First-principles data

* (001)-oriented tetragonal P4mm BaTiO3 sandwiched between SrO-terminated SrRuO3(001) (bottom) and Pd(001) (top), with the electrodes shorted, 17 cation planes thick, ending in TiO2, cubic perovskite SrRuO3 and fcc Pd strained to fit the film, abrupt single-domain model, polarized away from the top interface, reached by spontaneous reversal from the opposite polarity, at the interface that the polarization points toward: r2SCAN+rVV10 (remark: not checked against measurements) Ti(film)–Sr(electrode) contacts per unit interface area 25.4 per nm², min. contact length (film Ti to electrode Sr) 3.40 angstrom, average length of interfacial contacts between Ti atoms of the film and Sr atoms of the electrode 3.40 angstrom, Ba(film)–Sr(electrode) contacts per unit interface area 6.4 per nm², min. contact length (film Ba to electrode Sr) 3.99 angstrom, average length of interfacial contacts between Ba atoms of the film and Sr atoms of the electrode 3.99 angstrom